Calculated properties

We ran rev-vdW-DF2 on a (001) film of BaMg2Au (about 13 Å thick (on the ordered crystal's own axes), with Li for the outermost Mg) and found that its theoretical band gap is 0.0 eV.